SevenNet-0 (machine-learned potential) predicts that Bi4NO4I (space group C2/m, #12) has an enthalpy of formation of -0.70 eV/atom.